Computed values

At the r2SCAN+rVV10 level, trigonal BaSn2 intermetallic (P-3m1, no. 164) shows a plasmonic quality −ε1/ε2 at 633 nm of 0.00, a reflectance at 633 nm of 48 %, a transmittance of daylight through a film 10 nm thick of 21 % and a contrast of the reflectance between polarisations at 633 nm of 3 points.
According to DFT-r2SCAN, hexagonal LiYPb intermetallic (P-6m2, no. 187) has a phonon-limited resistivity at 300 K along the best direction in r2SCAN of 57.20 μΩ cm.
According to r2SCAN+rVV10, monoclinic LiSiF5 (C2/c, no. 15) has a volume of 10 Å³/atom.
According to DFT-HSE06, BaSnTeS (P4/nmm) has a theoretical least direct gap of 0.98 eV.
At the DFT-r2SCAN level, 1T-palladium ditelluride shows a share of sunlight that a flat surface absorbs of 26 %, a plasmonic quality −ε1/ε2 at 250 nm of 0.00, a reflectance at 250 nm of 26 %, a transmittance of daylight through a film 10 nm thick of 22 % and a contrast of the reflectance between polarisations at 250 nm of 19 points.
According to PBEsol, harmonic, monoclinic potassium silver bismuth sulfide KAgBi2S4 (C2/m, no. 12) (element: Ag) has a root-mean-square displacement of Ag along one axis at 298 K by PBEsol of 0.262 Å.
According to DFT-r2SCAN, orthorhombic Li2MgIn3 intermetallic (Pmma, no. 51) has a net magnetic moment of 0.0 μB/atom.
According to DFT-r2SCAN, tetragonal ZrRhCu2 intermetallic (I4/mmm, no. 139) has a width of the hyperbolic range of photon energy of 0.00 eV, a chroma C* of 4, a lightness L* of 78, a redness a* of -2, a yellowness b* of -3 and a least plasma energy over polarisations of 3.82 eV.
According to GW (G₀W₀@r2SCAN), monoclinic sodium hafnium selenide Na2HfSe3 (C2/m, no. 12) (start: r²SCAN) has a theoretical band gap of 3.0 eV.
According to the Bethe-Salpeter equation (on r2SCAN's bands), monoclinic lithium indium bromide LiIn3Br6 (P2_1/c, no. 14) (gap: HSE06) has a binding energy of the lowest singlet exciton by the Bethe-Salpeter equation of 0.397 eV, a separation of the lowest singlet from the first that isn't dark of 0.000 meV and a height of the lowest singlet exciton above the lowest triplet of 45.2 meV.
At the DFT-r2SCAN level, monoclinic strontium thorium niobium oxide SrThNb2O8 (C2, no. 5) shows a density of 6.40 g/cm³, an energy above competing phases of 19 meV/atom and a cohesive energy of 6.99 eV/atom.
According to r2SCAN+rVV10, from the Fermi surface, monoclinic hafnium tantalum telluride HfTaTe6 (Pm, no. 6) has a mean plasma frequency of 4.24 eV.